## low-density a-InGaZnO₄ (ρ = 5.24 g/cm³), O atom (bonded to 1 In and 3 Zn; to 2 In and 2 Zn without the defect; 3.87 Å from the defect) at an O vacancy (charge 0; the missing O was bonded to 1 In, 1 Ga and 1 Zn; nearest metals Ga at 1.4 Å, Zn at 1.8 Å, In at 2.2 Å, Zn at 3.0 Å and In at 3.5 Å)
DFT (r2SCAN) results
remark: such values missed their lab check; a learned potential made the glass
quadrupole coupling C_Q of ¹⁷O: -2.74 MHz
field-gradient asymmetry η: 0.62